crystal; symmetry; theory; result
VNi9Zn2; No. 123; r2SCAN; "plasma frequency ωp 3.05 eV; root-mean-square Fermi velocity 2.70 ×10⁵ m/s; interconnect figure of merit ρλ 16.9 ×10⁻¹⁶ Ω m²; lowest free-carrier plasma energy 2.41 eV; maximum plasma energy ħω_p 3.33 eV; figure of merit ρλ along the optimal transport axis 14.2 ×10⁻¹⁶ Ω m²"
Fr2TaSCl5; No. 107; r2SCAN+rVV10; "mean Fr Bader volume 39.5 Å³; mean Ta Bader volume 11.4 Å³; mean S Bader volume 32.7 Å³; mean Cl Bader volume 31.0 Å³"
Y5SnTe5; No. 12; r2SCAN+rVV10; "ε2 at 0.5 eV excluding the intraband (Drude) term 3.2; ε2 at 0.75 eV excluding the intraband (Drude) term 3.4; ε2 at 1 eV excluding the intraband (Drude) term 1.8; ε2 at 1.25 eV excluding the intraband (Drude) term 3.4; ε2 at 1.5 eV excluding the intraband (Drude) term 6.9; ε2 at 2 eV excluding the intraband (Drude) term 5.5"
La2PdPt3Ga4; No. 115; r2SCAN; "real part ε1 of the complex permittivity for 633 nm light -6.6; Im(ε) at 633 nm 13"
Y5Tc2O12; C2/m; r2SCAN shifted to the HSE06 gap; "theoretical absorption onset energy minus bandgap 0.11 eV; direct absorption onset at α = 10 μm⁻¹ 1.32 eV; linear absorption coefficient (direct transitions, 589 nm) 0.00 per μm; ideal solar cell efficiency for a 0.5 μm thick absorber with direct absorption only 16.0 %"
Cd4Te3S; No. 31; r2SCAN+rVV10; average volume per atom 32.0 Å^3/atom
InGa4Sb5; R3m; r2SCAN+rVV10; effective mass of electrons 0.03 m_e
CsCe(CO3)2; C2/c; r2SCAN+U shifted to the HSE06 gap; "direct absorption onset at α = 1 μm⁻¹ 5.63 eV; theoretical absorption onset energy minus bandgap 1.19 eV; direct absorption onset at α = 10 μm⁻¹ 7.58 eV; linear absorption coefficient (direct transitions, 589 nm) 0.00 per μm; ideal solar cell efficiency for a 0.5 μm thick absorber with direct absorption only 0.0 %"
Cs4NpF10; No. 87; r2SCAN+U; "mean Cs Bader volume 36.7 Å³; mean Np Bader volume 13.2 Å³; mean F Bader volume 16.3 Å³"
Ba2PtGa3; No. 25; r2SCAN; ρ × λ (worst axis) 188 ×10⁻¹⁶ Ω m²
Ru2CrAl; P4/mmm; r2SCAN; "spectral width of the hyperbolic regime 0.00 eV; ⟨ε2^inter⟩ (800–2500 nm) 37"
SrCa8Mg4; No. 139; r2SCAN; theoretical band gap Eg 0.00 eV